DFT results

Q: What does DFT (r2SCAN) give for BiNb3(PO4)6 (space group R3)?
A: The static relative permittivity is 11.9.

Task: estimate the r2SCAN+U and HSE06 result for Ag2FeInO4 (space group P-3m1).
Answer: static relative permittivity 11.9

Task: estimate the r2SCAN and r2SCAN+rVV10 result for AgBiSnS4 (space group Imma).
Answer: static relative permittivity 21.7

Q: What does DFT (r2SCAN) give for BaZn(SeO3)2 (space group P21/c)?
A: The static relative permittivity is 8.9.

Task: estimate the r2SCAN and r2SCAN+rVV10 result for rock salt MgTe.
Answer: static relative permittivity 21.6
As measured, MgTe (β, wurtzite, P63mc) has a static permittivity of 6.1.

Q: What does DFT (r2SCAN) give for MgCdO2 (space group R-3m)?
A: The static relative permittivity is 14.4.

Task: estimate the PBEsol+U result for KAgF3 (space group Pnma).
Answer: static relative permittivity 8.1

Task: estimate the DFT (r2SCAN) result for ZnInF4 (space group P1).
Answer: static relative permittivity 15.8

Task: estimate the DFT (r2SCAN) result for Sc2W3O12 (space group Pbcn).
Answer: static relative permittivity 7.5

Task: estimate the r2SCAN+U and PBEsol+U result for LiSrNiF6 (space group P-31c).
Answer: static relative permittivity 7.8

Task: estimate the r2SCAN+U and HSE06 result for orthorhombic Li3CrF6.
Answer: static relative permittivity 7.0

Q: What does r2SCAN and r2SCAN+rVV10 give for C8H12FeK2N12 (space group R-3)?
A: The static relative permittivity is 4.8.

Q: What does r2SCAN and r2SCAN+rVV10 give for CdS (space group P63mc)?
A: The static relative permittivity is 8.8.
Experimentally, CdS (hexagonal, P63mc) has a static permittivity of 10 (at 1 MHz).

Q: What does DFT (r2SCAN) give for Ba3ZrSn2O9 (space group P-3m1)?
A: The static relative permittivity is 22.0.

Q: What does DFT (r2SCAN) give for K2Cd(N3)4 (space group C2/m)?
A: The static relative permittivity is 6.2.

Q: What does r2SCAN and r2SCAN+rVV10 give for InAsSe (space group Pnma)?
A: The static relative permittivity is 12.6.